Crystal  Symmetry  Method  E_form [eV/atom]  measured
tetragonal CaRuAsF  P4/nmm  r²SCAN  -2.07  -
K2TaNbO6  Cm  r²SCAN  -2.85  -
trigonal CsHg3As2  P-3m1  r²SCAN  -0.11  -
rhombohedral Pr2CoGaO6  R-3  r2SCAN+U  -2.74  -
tetragonal KBF4  I-42m  r²SCAN  -3.23  KBF4 (Pnma): formation enthalpy -1887 kJ/mol (single crystal, 298 K, reaction calorimetry)
monoclinic Hg2As3Br  C2/c  HSE06  -0.21  -
trigonal Os2AlSi2  P-3m1  r2SCAN+rVV10  -0.17  -
rhombohedral Ag5Sn  R32  r²SCAN  0.01  -
rhombohedral Ti5Ru6Sb3  R3m  r²SCAN  -0.63  -
NbReSi  Pnma  r²SCAN  -0.47  -
hexagonal PrRuRh2B2  P6222  r2SCAN+rVV10  -0.64  -
Sr3HgTa2O9  P-3m1  r²SCAN  -2.82  -
cubic K2TcCl6  Fm-3m  r2SCAN+rVV10  -1.71  -
orthorhombic Sb2O2(CO3)  C2221  r2SCAN+rVV10  -1.34  -
orthorhombic LaB2C6  Amm2  r²SCAN  -0.12  -
orthorhombic CuI  Cmcm  r2SCAN+rVV10  -0.14  CuI (zincblende, F-43m): formation enthalpy -68 kJ/mol, or -0.352 eV/atom
trigonal Ba4Mo8N17  P312  PBEsol  -0.65  -
tetragonal YbRh2Ge2  I4/mmm  r²SCAN  -0.91  -
Tl2BeCl4  Pnma  r2SCAN+rVV10  -1.48  -
Bi2SeS2  R-3m  r2SCAN+D4  -0.41  -
orthorhombic Na3Sm2(BO3)3  Ima2  PBEsol  -2.69  -
Sc3AlB  Pm-3m  r²SCAN  -0.34  -
PbBiO2I  I4mm  HSE06  -1.05  -
Cs2OsO5  Pnma  PBEsol  -1.41  -
tetragonal LiLuO2  I41/amd  HSE06  -3.02  -
trigonal ZrIr2B2  P31  r²SCAN  -0.74  -
Be7GeN6  R-3m  r²SCAN  -1.02  -
monoclinic LiCuZrS3  P21/m  r2SCAN+rVV10  -1.40  -
orthorhombic GaThN  Cmcm  r²SCAN  -1.28  -
hexagonal Ca3SnO  P63/mmc  HSE06  -1.64  -
Cs3Au3Sb2  R-3m  r²SCAN  -0.58  -
Hg3(BF4)F  C2  optB86b-vdW  -1.82  -